DFT results

When MoO3 (Pnma) is measured, the electron affinity is 6.4 eV. We ran r2SCAN+rVV10 on a sheet of MoO3-II (P21/m) (2 layers) and found that its E$_{vac}$ − E$_{CBM}$ is 6.6 eV. When GeZrO$_4$(100) surface (Cmmm, #65) (9.8 Å thick film) is calculated with PBEsol, the E$_{vac}$ − E$_{CBM}$ is 6.9 eV.